Relaxed structures from a DFT study of these cases:
- interstitial N in Pt2Si (I4/mmm)
- off-center N on Si's site in Pt2Si (I4/mmm)
- the rearranged defect that began as N on Pt's site in Pt2Si (I4/mmm)
- interstitial N next to a vacancy of Si in Pt2Si (I4/mmm)

They can include metastable forms and reference structures, such as a clean host or a free molecule. Learned potentials proposed many of the starting structures, and made any amorphous part.

A periodic cell (NPt144Si71), relaxed in r2SCAN:
216
Lattice="11.8364 -11.8364 0 11.8364 11.8364 0 11.8364 0 11.9089" pbc="T T T"
Si 11.817 -7.979 0
Si 15.778 -7.881 0
Si 7.888 -3.965 0
Si 11.84 -3.956 0
Si 15.781 -3.932 0
Si 19.72 -3.861 0
Si 3.873 0 0
Si 7.887 0 0
Si 11.849 0 0
Si 15.803 0 0
Si 19.533 0 0
N 21.245 0 0
Si 15.781 3.932 0
Si 19.72 3.861 0
Si 7.888 3.965 0
Si 11.84 3.956 0
Si 15.778 7.881 0
Si 11.817 7.979 0
Pt 1.92 0 1.45
Pt 11.833 -9.889 1.508
Pt 9.85 -7.91 1.488
Pt 13.804 -7.893 1.471
Pt 7.886 -5.941 1.475
Pt 11.83 -5.94 1.47
Pt 15.778 -5.914 1.485
Pt 5.918 -3.958 1.48
Pt 9.863 -3.958 1.477
Pt 13.806 -3.949 1.486
Pt 17.744 -3.937 1.487
Pt 3.939 -1.977 1.469
Pt 7.89 -1.978 1.476
Pt 11.841 -1.977 1.484
Pt 15.78 -1.97 1.501
Pt 5.905 0 1.464
Pt 9.867 0 1.486
Pt 13.813 0 1.488
Pt 3.939 1.977 1.469
Pt 7.89 1.978 1.476
Pt 11.841 1.977 1.484
Pt 15.78 1.97 1.501
Pt 13.806 3.949 1.486
Pt 17.744 3.937 1.487
Pt 5.918 3.958 1.48
Pt 9.863 3.958 1.477
Pt 7.886 5.941 1.475
Pt 11.83 5.94 1.47
Pt 15.778 5.914 1.485
Pt 9.85 7.91 1.488
Pt 13.804 7.893 1.471
Pt 11.833 9.889 1.508
Pt 19.721 -1.965 1.592
Pt 17.733 0 1.567
Pt 19.721 1.965 1.592
Pt 21.76 0 1.874
Si 13.783 -9.886 2.932
Si 5.908 -1.981 2.947
Si 5.908 1.981 2.947
Si 13.783 9.886 2.932
Si 9.862 -5.937 2.96
Si 13.805 -5.922 2.963
Si 17.754 -5.902 2.969
Si 9.871 -1.989 2.958
Si 13.82 -1.977 2.978
Si 17.754 -1.983 3.023
Si 9.871 1.989 2.958
Si 13.82 1.977 2.978
Si 17.754 1.983 3.023
Si 9.862 5.937 2.96
Si 13.805 5.922 2.963
Si 17.754 5.902 2.969
Si 21.731 -2.041 3.061
Si 21.731 2.041 3.061
Pt 15.772 -9.862 4.426
Pt 13.811 -7.894 4.438
Pt 17.747 -7.885 4.441
Pt 9.868 -3.955 4.44
Pt 7.887 -1.982 4.424
Pt 11.844 -1.981 4.45
Pt 5.909 0 4.413
Pt 9.869 0 4.428
Pt 25.641 0 4.446
Pt 7.887 1.982 4.424
Pt 11.844 1.981 4.45
Pt 9.868 3.955 4.44
Pt 13.811 7.894 4.438
Pt 17.747 7.885 4.441
Pt 15.772 9.862 4.426
Pt 11.842 -5.919 4.452
Pt 15.779 -5.915 4.46
Pt 19.725 -5.913 4.456
Pt 21.704 -3.967 4.513
Pt 13.817 -3.95 4.466
Pt 17.751 -3.949 4.489
Pt 15.781 -1.973 4.5
Pt 19.734 -1.976 4.54
Pt 23.69 -1.981 4.507
Pt 13.822 0 4.463
Pt 17.756 0 4.531
Pt 15.781 1.973 4.5
Pt 19.734 1.976 4.54
Pt 23.69 1.981 4.507
Pt 13.817 3.95 4.466
Pt 17.751 3.949 4.489
Pt 21.704 3.967 4.513
Pt 11.842 5.919 4.452
Pt 15.779 5.915 4.46
Pt 19.725 5.913 4.456
Pt 21.72 0 4.608
Si 15.774 -7.888 5.934
Si 19.718 -7.878 5.925
Si 11.856 -3.961 5.942
Si 7.875 0 5.89
Si 11.871 0 5.915
Si 27.612 0 5.917
Si 11.856 3.961 5.942
Si 15.774 7.888 5.934
Si 19.718 7.878 5.925
Si 19.718 -3.959 5.984
Si 23.693 -3.961 5.967
Si 15.774 -3.949 5.975
Si 15.775 0 5.992
Si 19.711 0 6.019
Si 23.708 0 5.994
Si 15.774 3.949 5.975
Si 19.718 3.959 5.984
Si 23.693 3.961 5.967
Pt 9.884 0 7.301
Pt 19.734 -9.86 7.369
Pt 17.751 -7.888 7.42
Pt 21.704 -7.87 7.396
Pt 15.779 -5.921 7.449
Pt 25.654 -3.95 7.443
Pt 11.854 -1.981 7.402
Pt 27.618 -1.973 7.409
Pt 25.659 0 7.446
Pt 29.592 0 7.378
Pt 11.854 1.981 7.402
Pt 27.618 1.973 7.409
Pt 25.654 3.95 7.443
Pt 15.779 5.921 7.449
Pt 17.751 7.888 7.42
Pt 21.704 7.87 7.396
Pt 19.734 9.86 7.369
Pt 19.725 -5.924 7.453
Pt 23.678 -5.919 7.457
Pt 17.747 -3.951 7.468
Pt 21.704 -3.955 7.469
Pt 13.811 -3.943 7.471
Pt 15.772 -1.974 7.483
Pt 19.724 -1.982 7.485
Pt 23.68 -1.981 7.459
Pt 13.804 0 7.463
Pt 17.745 0 7.496
Pt 21.705 0 7.481
Pt 15.772 1.974 7.483
Pt 19.724 1.982 7.485
Pt 23.68 1.981 7.459
Pt 13.811 3.943 7.471
Pt 17.747 3.951 7.468
Pt 21.704 3.955 7.469
Pt 19.725 5.924 7.453
Pt 23.678 5.919 7.457
Si 21.731 -9.795 8.848
Si 21.731 9.795 8.848
Si 17.754 -5.935 8.939
Si 21.699 -5.937 8.949
Si 25.641 -5.922 8.946
Si 25.657 -1.977 8.931
Si 29.59 -1.983 8.886
Si 25.657 1.977 8.931
Si 29.59 1.983 8.886
Si 17.754 5.935 8.939
Si 21.699 5.937 8.949
Si 25.641 5.922 8.946
Si 13.783 -1.95 8.977
Si 17.744 -1.981 8.962
Si 21.708 -1.989 8.951
Si 13.783 1.95 8.977
Si 17.744 1.981 8.962
Si 21.708 1.989 8.951
Pt 33.597 0 10.035
Pt 31.557 -1.965 10.317
Pt 29.57 0 10.342
Pt 31.557 1.965 10.317
Pt 23.669 -9.889 10.401
Pt 21.687 -7.91 10.421
Pt 25.641 -7.893 10.438
Pt 19.722 -5.941 10.434
Pt 23.667 -5.94 10.439
Pt 27.614 -5.914 10.423
Pt 17.755 -3.958 10.429
Pt 21.699 -3.958 10.432
Pt 25.643 -3.949 10.423
Pt 29.58 -3.937 10.422
Pt 15.775 -1.977 10.44
Pt 19.726 -1.978 10.433
Pt 23.678 -1.977 10.425
Pt 27.617 -1.97 10.408
Pt 17.741 0 10.445
Pt 21.703 0 10.422
Pt 25.649 0 10.421
Pt 15.775 1.977 10.44
Pt 19.726 1.978 10.433
Pt 23.678 1.977 10.425
Pt 27.617 1.97 10.408
Pt 25.643 3.949 10.423
Pt 29.58 3.937 10.422
Pt 17.755 3.958 10.429
Pt 21.699 3.958 10.432
Pt 19.722 5.941 10.434
Pt 23.667 5.94 10.439
Pt 27.614 5.914 10.423
Pt 21.687 7.91 10.421
Pt 25.641 7.893 10.438
Pt 23.669 9.889 10.401
Pt 13.756 0 10.459
